First-principles data

formula & symmetry & case & theory & result \\
\hline
LaAg$_3$Al$_2$ & P6/mmm & - & rev-vdW-DF2 & mean density of states in a window of roughly ±0.2 eV centred on E$_F$ 0.603 states/eV per atom \\
Sr$_2$Rh$_3$Al & R$\bar{3}$m & lattice fixed to that of Ca$_2$Rh$_3$Al & HSE & mean density of states in a window of roughly ±0.2 eV centred on E$_F$ 0.295 states/eV per atom \\
CuAsSe & P-3m1 & - & LDA & mean density of states in a window of roughly ±0.2 eV centred on E$_F$ 0.303 states/eV per atom \\
Nb5In & P4/mmm & +2.4% biaxial strain in the (001) plane & GGA-PBEsol & mean density of states in a window of roughly ±0.2 eV centred on E$_F$ 0.750 states/eV per atom; strain energy 16.66 meV/atom; mean in-plane stress σ$_∥$ (positive = tensile) 6.120 GPa \\
In2Te & C2/m & -4.5% biaxial strain in the (001) plane & r²SCAN & mean density of states in a window of roughly ±0.2 eV centred on E$_F$ 0.270 states/eV per atom \\
CoPtSe$_4$ & P2/m & ε_[010] = +1.5%, uniaxial & HSE & mean density of states in a window of roughly ±0.2 eV centred on E$_F$ 0.232 states/eV per atom \\
NiCu2Sn4 & C2/m & +1% uniaxial strain along [001] & HSE & mean density of states in a window of roughly ±0.2 eV centred on E$_F$ 0.277 states/eV per atom \\
Ge$_2$W & I4/mmm & - & WC & mean density of states in a window of roughly ±0.2 eV centred on E$_F$ 0.277 states/eV per atom; Fermi velocity averaged over the Fermi surface 4.563 10⁵ m/s \\
TiN & P-6m2 & - & GGA-PBEsol & mean density of states in a window of roughly ±0.2 eV centred on E$_F$ 0.684 states/eV per atom; Fermi velocity averaged over the Fermi surface 2.751 10⁵ m/s; spin polarization near the Fermi level 27.92 %; highest spin moment of any atom 0.342 μB \\
CrB-type calcium monosilicide & Cmcm & uniaxially strained by -3% along [100], zero transverse strain & PBEsol+D3 & mean density of states in a window of roughly ±0.2 eV centred on E$_F$ 0.481 states/eV per atom; Fermi velocity averaged over the Fermi surface 3.872 10⁵ m/s; strain energy 7.034 meV/atom; uniaxial normal stress (compression negative) -3.246 GPa \\
BaPdAgZn & R3m & - & HSE & mean density of states in a window of roughly ±0.2 eV centred on E$_F$ 0.376 states/eV per atom; Fermi velocity averaged over the Fermi surface 6.156 10⁵ m/s \\
ordered Ta$_{0.5}$Nb$_{0.5}$W$_2$Mo & P$\bar{4}$m2 & - & r²SCAN & mean density of states in a window of roughly ±0.2 eV centred on E$_F$ 0.394 states/eV per atom \\